Computed values

## ZrMn₂Zn₃ in P4/mmm, -3% biaxial strain in the (001) plane
N12 results
average DOS within approximately ±0.4 eV of the Fermi level: 0.794 states/eV per atom
highest spin moment of any atom: 2.967 μB

## Mg₄BC in P3m1
HSE12s results
average DOS within approximately ±0.4 eV of the Fermi level: 0.259 states/eV per atom

## Cr₂OTeBr₂ in Pmmn, at 1 GPa
r²SCAN+rVV10 results
average DOS within approximately ±0.4 eV of the Fermi level: 0.362 states/eV per atom
spin polarisation in the vicinity of the Fermi level: 80.95 %
highest spin moment of any atom: 3.193 μB

## TaPt₃Se₈ in C2/m, +1.6% uniaxial strain along [001]
rMS-RPBEl results
average DOS within approximately ±0.4 eV of the Fermi level: 0.281 states/eV per atom